Computed values

ordered AlSe0.25S0.75 (Pm, No. 6)
functional: PET-OMat-S (machine-learned potential)
bulk elastic modulus: 31 GPa

HfSiC2 (R3m, No. 160)
functional: PET-OMAD-S+D3(BJ) (machine-learned potential)
bulk elastic modulus: 172 GPa

WNi2Al (Fm-3m, No. 225)
functional: EAM (force field)
bulk elastic modulus: 151 GPa

Ti2NbVO8 (C2/m)
functional: CHGNet 0.3.0 (machine-learned potential)
bulk elastic modulus: 185 GPa

ordered Cd0.5Zn0.5SiO3 (C2/c, No. 15)
functional: SevenNet-0 (machine-learned potential)
bulk elastic modulus: 80 GPa

ordered GaP0.375As0.25Sb0.375 (P3m1, No. 156)
functional: PET-MAD-S 1.6 (machine-learned potential)
bulk elastic modulus: 62 GPa

Ba2PbSnO6 (Fm-3m)
functional: RPBE
bulk elastic modulus: 94 GPa

In3Ga2AlAs6 (C222, No. 21)
functional: PET-OMAD-S (machine-learned potential)
bulk elastic modulus: 59 GPa